First-principles data

## GaAlIn4Sc2N8 (Amm2)
revPBE results
remark: doubtful: it includes the strain energy of another functional's geometry
E_mix (ref. ScIn2GaN4 and ScIn2AlN4, both Cmmm): -1.106 meV atom⁻¹